Computed values

Within WC, NaLi2AcP2 [P-3m1] (+1.6% uniaxial strain along [0001]) is found to have a calculated min. direct gap of 1.128 eV.

Within DFT-HSE06, zincblende MgSe (biaxially strained by +3% in the (001) plane) is found to have a calculated bandgap energy of 3.43 eV. Experiment gives unstrained MgSe (zinc blende, F-43m) a band gap of 4.05 eV (300 K).

Ni2PtAl3 [P3m1] (-1% biaxial strain in the (10-10) plane) was studied in r²SCAN+SOC, where its DOS within ~0.2 eV of E_F equals 0.454 states/eV per atom.

V2Ti2O7 [Fd-3m] was studied in N12, where its ΔE_f equals -2.35 eV/atom.

ZrHf2Al4 [I4/mmm] was studied in SevenNet-0 (machine-learned potential), where its ΔE_f equals -0.39 eV/atom.

CuMoO4-III [P-1] was studied in vdW-DF-cx+U, where its magnetic moment per atom equals 0.17 μB per atom.

Within MACE-MPA-0 (machine-learned potential), BaRu3Cu2 [P6/mmm] is found to have a ΔE_f of 0.42 eV/atom.

Within MACE-MPA-0 (machine-learned potential), Hf4Ni3 [P6/mmm] is found to have a shear modulus (VRH average) of 58.86 GPa, a Young's modulus (Voigt–Reuss–Hill average) of 154.3 GPa, a C11 of 248.0 GPa, a C12 of 96.34 GPa, a C13 of 84.91 GPa and a C33 of 201.7 GPa.